Simulation summary

| crystal | case | method | Wiberg index of the scissile Al–N bond to the leaving group | IAO-derived charge of the aluminum center [e] | partial charge on the leaving nitrogen from intrinsic atomic orbital analysis [e] | Al-F WBO (bond being formed) |
|---|---|---|---|---|---|---|
| the first transition state in the aqueous cleavage of the Al-N bond of AlF2(H2O)-NHAl(OH)2(H2O) (a cluster model of AlN) by HF with H3O⁺ | 3 further explicit waters, etchant at 1 mol/L, its parts already together, a path on which the metal first binds the new group; at this point: Al-F forms and H transfer | ωB97M-V/SMD//B3LYP-D4 | 0.48 | 1.58 | -1.04 | 0.13 |